Simulation summary

DFT-HSE06 gives LiBiOS in Pca2₁ a calculated energy band gap of an isolated layer of 2.12 eV.